First-principles data

* aniline adsorbed on bare bixbyite Y2O3(111), coverage 0.52 per nm², intact: r²SCAN+rVV10 total Bader charge summed over the adsorbate atoms, net of nuclear charge 0.00 e, vacuum level shift ΔE_vac due to adsorption -0.35 eV
* Ir(211) with adsorbed cyclo-CCHCH(O)CHCH: rev-vdW-DF2 q_Bader(ads) -0.74 e, ΔWF on adsorption, 1.09 nm² per adsorbate -0.39 eV, maximum harmonic vibrational wavenumber of the adsorbate 3067 cm^-1